DFT results

According to LAK ΔSCF on r2SCAN geometries, a Ga atom (neighbours O at 1.81, 1.82, 1.85 and 1.87 Å; nearest metal Zn at 2.86 Å) in a-InGaZnO₄ (quenched sample no. 5, free of defects) (remark: not checked against measurements; a learned potential made the glass) has a Ga 2p core-level shift (CLS) from the mean Ga binding energy in the pristine film of -0.06 eV.